Calculated properties

Task: estimate the r2SCAN meta-GGA result for Mg$_{2}$PtAg [Cmmm].
Answer: density 8.824 g/cm³, mean distance to the nearest neighbour 2.784 Å, lattice constant a 6.585 Å, lattice constant b 6.588 Å, lattice constant c 3.050 Å and mean distance from the Ag site to its 12 nearest neighbours 2.913 Å

Q: What does r2SCAN meta-GGA give for Ba2AgSb [R3m]?
A: The density is 4.708 g/cm³, the mean distance to the nearest neighbour is 3.466 Å, the lattice constant a is 4.997 Å, the lattice constant c is 24.68 Å and the mean distance from the Sb site to its 6 nearest neighbours is 3.422 Å.

Task: estimate the r2SCAN meta-GGA result for In$_{4}$AlN$_{4}$As [Imm2].
Answer: density 6.156 g/cm³, mean distance to the nearest neighbour 2.150 Å, lattice constant a 3.512 Å, lattice constant b 3.671 Å, lattice constant c 25.83 Å and mean distance from the N site to its 4 nearest neighbours 2.155 Å

Q: What does r2SCAN meta-GGA give for CdBe$_{3}$SeTe$_{3}$ [Amm2]?
A: The density is 5.168 g/cm³, the mean distance to the nearest neighbour is 2.398 Å, the lattice constant a is 4.070 Å, the lattice constant b is 8.149 Å, the lattice constant c is 11.65 Å and the mean distance from the Be site to its 4 nearest neighbours is 2.449 Å.

Task: estimate the GGA-PBEsol result for NiS [Fm$\bar{3}$m].
Answer: density 5.989 g/cm³, mean distance to the nearest neighbour 2.326 Å, lattice constant a 4.652 Å and mean distance from the S site to its 6 nearest neighbours 2.326 Å
In experiments on NiS (millerite, R3m), the density is 5.3 g/cm³.

Task: estimate the r2SCAN meta-GGA result for Ca$_{2}$AlTaO$_{6}$ [R$\bar{3}$].
Answer: density 5.742 g/cm³, mean distance to the nearest neighbour 2.001 Å, lattice constant a 5.408 Å, lattice constant c 13.16 Å and mean distance from the Al site to its 6 nearest neighbours 1.903 Å

Task: estimate the r2SCAN meta-GGA result for KInTe$_{2}$ [I$\bar{4}$m2].
Answer: density 4.610 g/cm³, mean distance to the nearest neighbour 3.044 Å, lattice constant a 4.389 Å, lattice constant c 15.30 Å and mean distance from the Te site to its 2 nearest neighbours 2.818 Å

Task: estimate the r2SCAN meta-GGA result for Ta$_{2}$Ni$_{2}$Ga [Cmmm].
Answer: density 12.95 g/cm³, mean distance to the nearest neighbour 2.519 Å, lattice constant a 4.091 Å, lattice constant b 12.42 Å, lattice constant c 2.770 Å and mean distance from the Ta site to its 13 nearest neighbours 2.770 Å

Q: What does r2SCAN meta-GGA give for Cs3AuSeS [R3c]?
A: The density is 4.583 g/cm³, the mean distance to the nearest neighbour is 2.951 Å, the lattice constant a is 9.688 Å, the lattice constant c is 18.90 Å and the mean distance from the Cs site to its 6 nearest neighbours is 3.678 Å.

Q: What does r2SCAN meta-GGA give for Cd2LaS3 [P-3m1]?
A: The density is 5.671 g/cm³, the mean distance to the nearest neighbour is 2.791 Å, the lattice constant a is 3.946 Å, the lattice constant c is 9.988 Å and the mean distance from the Cd site to its 6 nearest neighbours is 2.767 Å.

Q: What does GGA-PBEsol give for KAuP2 [Cm]?
A: The density is 4.820 g/cm³, the mean distance to the nearest neighbour is 2.515 Å, the lattice constant a is 10.77 Å, the lattice constant b is 3.349 Å, the lattice constant c is 6.451 Å and the β of the conventional cell is 118.0 °.

Task: estimate the r2SCAN meta-GGA result for VIr$_{2}$Ga [Fm$\bar{3}$m].
Answer: density 14.92 g/cm³, mean distance to the nearest neighbour 2.633 Å, lattice constant a 6.081 Å and mean distance from the Ir site to its 8 nearest neighbours 2.633 Å

Task: estimate the GGA-PBEsol result for BaSbO$_{3}$ [P$\bar{1}$].
Answer: density 6.758 g/cm³, mean distance to the nearest neighbour 2.182 Å, lattice constant a 5.962 Å, lattice constant b 5.966 Å, lattice constant c 5.976 Å and mean distance from Sb to its 6 nearest neighbours 2.127 Å

Q: What does GGA-PBEsol give for MgRuTe [F$\bar{4}$3m]?
A: The density is 7.117 g/cm³, the mean distance to the nearest neighbour is 2.676 Å, the lattice constant a is 6.181 Å and the mean distance from the Ru site to its 8 nearest neighbours is 2.676 Å.

Q: What does r2SCAN meta-GGA give for CdSn [Pm$\bar{3}$m]?
A: The density is 7.603 g/cm³, the mean distance to the nearest neighbour is 3.201 Å, the lattice constant a is 3.696 Å and the mean distance from the Cd site to its 8 nearest neighbours is 3.201 Å.

Q: What does GGA-PBEsol give for Mg$_{3}$Hg$_{2}$Se$_{3}$Te$_{2}$ [Cm]?
A: The density is 5.422 g/cm³, the mean distance to the nearest neighbour is 2.631 Å, the lattice constant a is 22.68 Å, the lattice constant b is 4.397 Å, the lattice constant c is 6.162 Å and the β of the conventional cell is 105.6 °.

Task: estimate the GGA-PBEsol result for K$_{3}$La$_{2}$YTe$_{6}$ [C2/m].
Answer: density 4.729 g/cm³, mean distance to the nearest neighbour 3.203 Å, lattice constant a 7.914 Å, lattice constant b 13.71 Å, lattice constant c 8.510 Å and β of the conventional cell 108.1 °

Q: What does r2SCAN meta-GGA give for InAl$_{2}$PBi$_{2}$ [P3m1]?
A: The density is 5.726 g/cm³, the mean distance to the nearest neighbour is 2.643 Å, the lattice constant a is 4.361 Å, the lattice constant c is 10.88 Å and the mean distance from the Bi site to its 4 nearest neighbours is 2.753 Å.

Task: estimate the r2SCAN meta-GGA result for Ag$_{2}$CuSnS$_{4}$ [I$\bar{4}$].
Answer: density 4.925 g/cm³, mean distance to the nearest neighbour 2.356 Å, lattice constant a 5.707 Å, lattice constant c 10.89 Å and mean distance from the Sn site to its 4 nearest neighbours 2.431 Å

Q: What does r2SCAN meta-GGA give for VFe$_{4}$AlGe$_{2}$ [R$\bar{3}$m]?
A: The density is 8.218 g/cm³, the mean distance to the nearest neighbour is 2.432 Å, the lattice constant a is 3.992 Å, the lattice constant c is 19.62 Å and the mean distance from the Ge site to its 8 nearest neighbours is 2.447 Å.

Task: estimate the r2SCAN meta-GGA result for MgHfSiO5 [C2/c].
Answer: density 5.057 g/cm³, mean distance to the nearest neighbour 1.748 Å, lattice constant a 7.569 Å, lattice constant b 8.250 Å, lattice constant c 7.434 Å and β of the conventional cell 118.4 °

Q: What does r2SCAN meta-GGA give for Nb5In3 [Cmmm]?
A: The density is 8.790 g/cm³, the mean distance to the nearest neighbour is 2.914 Å, the lattice constant a is 8.985 Å, the lattice constant b is 9.001 Å, the lattice constant c is 3.780 Å and the mean distance from the Nb site to its 12 nearest neighbours is 3.013 Å.

Task: estimate the r2SCAN meta-GGA result for Ag$_{2}$SiSe$_{2}$Te [Cmc2$_{1}$].
Answer: density 5.481 g/cm³, mean distance to the nearest neighbour 2.429 Å, lattice constant a 12.31 Å, lattice constant b 7.443 Å, lattice constant c 7.003 Å and mean distance from the Si site to its 4 nearest neighbours 2.419 Å

Q: What does r2SCAN meta-GGA give for Sn3PbGe2Si2 [C2]?
A: The density is 5.599 g/cm³, the mean distance to the nearest neighbour is 2.552 Å, the lattice constant a is 8.619 Å, the lattice constant b is 12.16 Å, the lattice constant c is 6.105 Å and the β of the conventional cell is 134.8 °.

Q: What does r2SCAN meta-GGA give for Sb$_{2}$O$_{3}$ [P31c]?
A: The density is 6.030 g/cm³, the mean distance to the nearest neighbour is 1.988 Å, the lattice constant a is 7.900 Å, the lattice constant c is 5.942 Å and the mean distance from the Sb site to its first shell of neighbours is 2.239 Å.
Experiment gives Sb2O3 (phase not stated) a density of 5.7 g/cm³ (powder, relative density of pigment).

Task: estimate the HSE06 hybrid DFT result for Ga$_{7}$N$_{3}$Sb$_{3}$As [P1].
Answer: density 6.103 g/cm³, mean distance to the nearest neighbour 2.188 Å, lattice constant a 6.495 Å, lattice constant b 6.505 Å, lattice constant c 6.538 Å and mean distance from As to its 4 nearest neighbours 2.476 Å

Q: What does r2SCAN meta-GGA give for RbCrSe$_{2}$ [R3m]?
A: The density is 4.578 g/cm³, the mean distance to the nearest neighbour is 2.752 Å, the lattice constant a is 3.849 Å, the lattice constant c is 25.05 Å and the mean distance from the Rb site to its 5 nearest neighbours is 3.388 Å.

Task: estimate the GGA-PBEsol result for ZrPdGeSi [Pmn2$_{1}$].
Answer: density 7.696 g/cm³, mean distance to the nearest neighbour 2.566 Å, lattice constant a 4.064 Å, lattice constant b 5.917 Å, lattice constant c 5.354 Å and mean distance from the Zr site to its 10 nearest neighbours 2.899 Å

Q: What does HSE06 hybrid DFT give for BaTiP$_{2}$O$_{8}$ [P$\bar{3}$m1]?
A: The density is 3.656 g/cm³, the mean distance to the nearest neighbour is 1.678 Å, the lattice constant a is 5.141 Å, the lattice constant c is 7.443 Å and the mean distance from the Ti site to its 6 nearest neighbours is 1.921 Å.

Q: What does r2SCAN meta-GGA give for Au$_{2}$AgGa [P4/mmm]?
A: The density is 13.66 g/cm³, the mean distance to the nearest neighbour is 2.810 Å, the lattice constant a is 3.501 Å, the lattice constant c is 5.672 Å and the mean distance from the Au site to its 13 nearest neighbours is 3.000 Å.

Task: estimate the r2SCAN meta-GGA result for Ag$_{2}$CdGeS$_{4}$ [I$\bar{4}$2m].
Answer: density 4.771 g/cm³, mean distance to the nearest neighbour 2.354 Å, lattice constant a 5.609 Å, lattice constant c 11.71 Å and mean distance from the Ge site to its 4 nearest neighbours 2.236 Å
When Ag2CdGeS4 (orthorhombic, Pmn2_1, Pmn21) is measured, the density is 4.8334 g/cm³ (X-ray density).

Task: estimate the r2SCAN meta-GGA result for Pt$_{5}$Ge [C2/m].
Answer: density 18.89 g/cm³, mean distance to the nearest neighbour 2.566 Å, lattice constant a 8.857 Å, lattice constant b 4.089 Å, lattice constant c 5.589 Å and β of the conventional cell 114.5 °